Q: What does r2SCAN+rVV10 give for GeCl4 on the bare p(2×2)-reconstructed Si(100) surface with buckled dimers (coverage 0.85 per nm², intact) (remark: at best metastable, as a reacted form is lower in r2SCAN+rVV10)?
A: The minimum non-bonding separation of adsorbate Cl from surface Si is 3.09 Å and the largest-magnitude change in Ge-Cl bond length on adsorption (signed) is 0.024 Å.

Task: estimate the r2SCAN+rVV10 result for SiMe2Cl2 adsorbed on α-quartz SiO2(0001) with 9.7 geminal silanols per nm² (coverage 0.70 per nm², intact).
Answer: minimum non-bonding separation of adsorbate Cl from surface Si 3.74 Å and largest-magnitude change in Si-Cl bond length on adsorption (signed) 0.011 Å

Q: What does r2SCAN+rVV10 give for GeCl4 adsorbate on a clean CoSi2(111) substrate ending in a Si/Co/Si trilayer (coverage 0.91 per nm², intact) (remark: at best metastable, as a reacted form is lower in r2SCAN+rVV10)?
A: The minimum non-bonding separation of adsorbate Cl from surface Si is 3.86 Å and the largest-magnitude change in Ge-Cl bond length on adsorption (signed) is 0.004 Å.